Calculated properties

Sn2Cu [Fm-3m, No. 225], (111)-oriented surface, 7.4 Å film | r²SCAN | E_surf: 0.42 J/m^2
RuLa5Se4 [I4/m, No. 87], (110)-oriented surface, 13.4 Å film | rMS-RPBEl (remark: doubtful: it includes the strain energy of another functional's geometry) | E_surf: 0.47 J/m^2
LaY2In [I-4m2], (100) surface, 4.8 Å film | MACE-MPA-0 (machine-learned potential) | E_surf: 0.75 J/m^2
Zn2CdMg2Se5 [I-4m2, No. 119], (100)-oriented surface, 4.1 Å film | PET-OMat-S (machine-learned potential) | E_surf: 0.28 J/m^2
Mg4YCu2 [R-3m], (10-11) surface, 12.2 Å film | r²SCAN | E_surf: 1.03 J/m^2
UCuO4 [P21/c], (010) surface, 9.9 Å film | OFR2 (remark: doubtful: it includes the strain energy of another functional's geometry) | E_surf: 0.98 J/m^2
Zr2N [P-3m1, No. 164], (10-10)-oriented surface, 5.6 Å film | LDA (remark: doubtful: it includes the strain energy of another functional's geometry) | E_surf: 2.62 J/m^2
HfBaAs2 [R-3m, No. 166], (11-20)-oriented surface, 8.0 Å film | GGA-PBEsol | E_surf: 0.82 J/m^2
Mo2W3Nb3 [Immm, No. 71], (010)-oriented surface, 9.0 Å film | HSE (remark: doubtful: it includes the strain energy of another functional's geometry) | E_surf: 3.09 J/m^2
Pt3Ag2 [I4/mmm], (110) surface, 5.9 Å film | MACE-MPA-0 (machine-learned potential) | E_surf: 1.45 J/m^2
CoRh4 [I4/m, No. 87], (110)-oriented surface, 4.2 Å film | HISS (remark: doubtful: it includes the strain energy of another functional's geometry) | E_surf: 1.95 J/m^2
hexagonal BaBr2, (10-10)-oriented surface, 7.3 Å film | GGA-PBEsol | E_surf: 0.25 J/m^2
Rb2PdP2 [Cmcm], (100) surface, 13.0 Å film | r2SCAN+SOC (remark: doubtful: it includes the strain energy of another functional's geometry) | E_surf: 0.37 J/m^2
TaAuAl [P4/nmm], (100) surface, 8.5 Å film | GGA-PBEsol | E_surf: 2.04 J/m^2
GaRbPH [P3m1, No. 156], (11-20)-oriented surface, 3.9 Å film | MS1 (remark: doubtful: it includes the strain energy of another functional's geometry) | E_surf: 0.34 J/m^2
Rb5Cl4I [I4/mmm, No. 139], (100)-oriented surface, 9.6 Å film | r²SCAN | E_surf: 0.20 J/m^2
Cs4RhO4 [C2/m], (010) surface, 9.9 Å film | HSE | E_surf: 0.40 J/m^2
FrCuAs [C2/m], (010) surface, 6.2 Å film | HSE (remark: doubtful: it includes the strain energy of another functional's geometry) | E_surf: 0.37 J/m^2
AcOH [F-43m], (110) surface, 10.3 Å film | TM | E_surf: 0.83 J/m^2
Nb2Pd [Fmmm], (100) surface, 3.6 Å film | MACE-MPA-0 (machine-learned potential) | E_surf: 2.13 J/m^2
ZnIr6Ti5 [Immm, No. 71], (001)-oriented surface, 12.3 Å film | LDA (remark: doubtful: it includes the strain energy of another functional's geometry) | E_surf: 3.15 J/m^2
Zr3O [R-3c, No. 167], (10-10)-oriented surface, 4.8 Å film | r2SCAN+rVV10 (remark: doubtful: it includes the strain energy of another functional's geometry) | E_surf: 2.09 J/m^2
SnCa3 [P6_3/m, No. 176], (0001)-oriented surface, 11.0 Å film | HSEsol (remark: doubtful: it includes the strain energy of another functional's geometry) | E_surf: 0.70 J/m^2
Li2CN2 [I4/mmm, No. 139], (100)-oriented surface, 7.3 Å film | LAK (remark: doubtful: it includes the strain energy of another functional's geometry) | E_surf: 0.47 J/m^2